Calculated properties

When the monoclinic ordered GeSe0.5Te0.5 (010) surface (Cm, No. 8) (4.0 Å film) is calculated with hybrid DFT (HSE06), the ionization potential is 5.27 eV.

When SnGeSb2TeSe4 (Cm) is calculated with DFT (PBE) (remark: doubtful: the cell and its end members may not have kept one structure), the energy of mixing from SnGeSb2Te5 and SnGeSb2Se5 in the Cm structure is 9.264 meV/atom.

We ran DFT-LDA on a neutral Sb-on-Te antisite (site 5 of 6) in a sheet of BiSb3Te6 (20-atom cell, from the pure elements) and found that its defect formation energy is 0.97 eV.

When a neutral Hg-site vacancy in tetragonal mercuric selenide (HgSe) (I-4m2, No. 119) (under -0.75% of biaxial strain in the (001) plane, 32-atom cell, Se-rich) is calculated with DFT (PBEsol), the defect formation energy is 1.44 eV.